First-principles data

1. NbEu$_{6}$O$_{12}$ in #148: hybrid DFT (HSE06) calculated band gap 0.0 eV
2. Pb$_{3}$Li$_{2}$Br$_{8}$ in #12: hybrid DFT (HSE06) calculated band gap 3.7 eV
3. ZnSiN$_{2}$ (zinc silicon nitride) in #122: hybrid DFT (HSE06) calculated band gap 4.6 eV
4. C$_{8}$H$_{8}$Cl$_{2}$CoN$_{4}$ in #98: r2SCAN+rVV10 calculated band gap 1.6 eV
5. K$_{2}$CsBO$_{3}$ in #59: hybrid DFT (HSE06) calculated band gap 4.5 eV
6. PdRu$_{2}$Hf$_{3}$ in #123: DFT (r2SCAN) calculated band gap 0.0 eV
7. SrLaAgTeSe2 in Cmcm: hybrid DFT (HSE06) calculated band gap 2.0 eV
8. VCo$_{2}$Se$_{4}$ in #12: hybrid DFT (HSE06) calculated band gap 0.0 eV
9. K2TlRuBr6 in P-1: hybrid DFT (HSE06) calculated band gap 1.8 eV
10. Sc2MgIr5B2 in P4/mbm: DFT (r2SCAN) calculated band gap 0.0 eV
11. Na2HoSbS4 in P2/m: hybrid DFT (HSE06) (remark: 4f levels left out) calculated band gap 2.1 eV
12. Co$_{2}$SbTe$_{2}$ in #194: hybrid DFT (HSE06) calculated band gap 0.0 eV
13. GaScBa$_{2}$Te$_{5}$ in #36: hybrid DFT (HSE06) calculated band gap 1.2 eV
14. PuYRb$_{2}$O$_{4}$ in #10: hybrid DFT (HSE06) calculated band gap 2.2 eV
15. LaI2Br in Cmcm: hybrid DFT (HSE06) calculated band gap 3.2 eV
16. Y$_{8}$Te$_{4}$SeS$_{3}$ in #166: hybrid DFT (HSE06) calculated band gap 0.0 eV
17. FeZrSc in #12: DFT (r2SCAN) calculated band gap 0.0 eV
18. Rb$_{2}$SnP$_{2}$O$_{8}$ in #147: hybrid DFT (HSE06) calculated band gap 5.8 eV
19. BiNiZr in #216: DFT (r2SCAN) calculated band gap 0.0 eV
20. La$_{3}$SrP$_{4}$ in #13: hybrid DFT (HSE06) calculated band gap 0.0 eV
21. PuZnCd$_{2}$O$_{6}$ in #146: DFT (r2SCAN) calculated band gap 0.9 eV
22. VHfAt$_{6}$ in #162: hybrid DFT (HSE06) calculated band gap 2.2 eV
23. Ag5Bi2F12 in C2/m: hybrid DFT (HSE06) calculated band gap 1.4 eV
24. Ta$_{2}$CoS$_{6}$ in #12: hybrid DFT (HSE06) calculated band gap 0.4 eV